First-principles data

Crystal & Theory & Hirshfeld charge on the Ni in the first reactant [e] & Ge-H distance (reacting bond in the second reactant) [Å] & Ge-H Mayer bond order (reacting bond in the second reactant) & Hirshfeld charge on the Ge in the second reactant [e] \\
\hline
the gas-phase oxidative addition NiCl2 + GeH4 → NiH(GeH3)Cl2 & ωB97X-D3(BJ) & 0.41 & 1.53 & 0.96 & 0.24 \\